r²SCAN with HSE06 band edges gives the interface between Zr₃Fe and ZnO(0001) (remark: this method failed its lab check) a ΦBn of -0.66 eV and a ΦBp of 3.16 eV. r²SCAN+rVV10 predicts that TiAl₃(112) on a Mo(110) substrate has a work of separation of 4.69 J m⁻², a minimum distance across the interface d_min of 2.64 Å and a ΔΦ (TiAl₃ relative to Mo) of -0.50 eV. r²SCAN+rVV10 with HSE06 band edges predicts that 1L-HfS₃/1L-GeS has a conduction-band offset (HfS₃ minus GeS) of -1.506 eV. r²SCAN+rVV10 predicts that P63mc CdSe(11-20) on Pca21 ZrO2(100) has a work of separation of 0.59 J m⁻², a minimum distance across the interface d_min of 2.29 Å and a dipole-induced potential shift at the interface of -0.23 eV. r²SCAN+rVV10 predicts that P63/m Si3N4(11-20) on P42/mnm MgF2(110) has a work of separation of 1.54 J m⁻², a minimum distance across the interface d_min of 1.71 Å and a dipole-induced potential shift at the interface of 0.58 eV. r²SCAN+rVV10 gives monolayer PtS2 on Hf(10-10) (remark: the sheet didn't stay whole) an unrelaxed work of separation W_sep of 7.656 J m⁻², an out-of-plane spacing between the 2D layer and the electrode of 1.088 Å, a WF of the contact of 3.969 eV and an E_vac(with sheet) − E_vac(without sheet) of 1.699 eV. r²SCAN+rVV10 predicts that Pd(111) on CdF2(111) (fluorite structure) has a vertical distance across the interface of 2.29 Å. r²SCAN+rVV10 gives VH₂(111) on an Y₅Si₃(0001) substrate a work of separation of 1.61 J m⁻², a minimum distance across the interface d_min of 2.24 Å and a ΔΦ (VH₂ relative to Y₅Si₃) of 2.14 eV.